Calculated properties

Sn$_6$GeSi$_5$ [Pm], Ga incorporated on the Si sublattice (site 3 of 5), 1 out of 10; LDA (remark: doubtful: it includes the strain energy of another functional's geometry); ΔE$_{sub}$: -0.07 eV
Pt$_{16}$BiSb [C2/m]; HSE06; density of states within about 0.4 eV of the Fermi energy: 0.743 states/eV per atom; ΔE$_{mix}$ vs. I4/mmm Pt$_8$Sb and I4/mmm Pt$_8$Bi: 0.992 meV per atom
CoAgAl$_2$ [P$\bar{3}$m1]; PBEsol; cell volume per atom: 14.0 A^3/atom
ScInGaN$_3$ [Cc]; r2SCAN; lattice constant a: 10.28 angstrom; length of lattice vector b: 5.926 angstrom; c-axis length: 5.372 angstrom
TaRh$_3$ [P6$_3$/mmc], (0001)-oriented surface, 19.9 Å thick film; BEEF-vdW (remark: doubtful: it includes the strain energy of another functional's geometry); surface energy γ: 2.43 J/m²
Ga8P7As [Fmm2], neutral P interstitial, 32-atom cell, from the pure elements; r2SCAN (remark: doubtful); formation energy E$_f$: 3.98 eV
ordered Mg$_{0.2}$Zn$_{0.8}$Se$_{0.8}$Te$_{0.2}$ [Imm2], (010)-oriented surface, 8.2 Å thick film; r2SCAN+D4; ionization energy: 5.71 eV
HfTiZnGa [I-4m2]; r2SCAN+SOC; E$_f$: -0.36 eV per atom
ScZr$_2$Rh$_4$Zn [R$\bar{3}$m], (11$\bar{2}$0)-oriented surface, 4.5 Å thick film; PET-MAD-S 1.6 (machine-learned potential); surface energy γ: 1.71 J/m²
Y$_3$InO [P6$_3$/mmc], neutral In vacancy defect, 30-atom supercell, elemental reference states; r2SCAN; formation energy E$_f$: 4.42 eV
Lu$_2$Zr$_2$O$_7$ [C2/m], (010)-oriented surface, 9.2 Å thick film; PBEsol; ionization energy: 6.09 eV
Sc2InAlN4 [Cmmm]; HSE06; calculated width of the largest electronic gap close to E$_F$: 2.070 eV; calculated occupied-unoccupied gap: 2.070 eV